beta-divanadium nitride, (213̄1) face by r²SCAN => electron work function 3.80 eV
Li₃La₂B₃O₉ (space group P2₁/c, monoclinic), (101̄) face by r²SCAN (remark: perhaps lowered by a distortion) => surface formation energy 0.83 J m-2
YMoC2 (space group Pnma) by r2SCAN+rVV10 => density 6.71 g/cm³, formation energy ΔE_cp relative to the most competing phases 23 meV atom⁻¹, E_coh 6.83 eV per atom, Fermi-level density of states 0.33 per eV per atom
Ti₃SiN (space group Cmcm, orthorhombic), dilute Ca dopant by LDA => ΔH_sol(Ca on Ti site) 1.95 eV, heat of solution of calcium on the titanium sublattice at the solubility limit 2.24 eV, Ca_Ti defect relaxation volume ΔV_rel 9.0 Å^3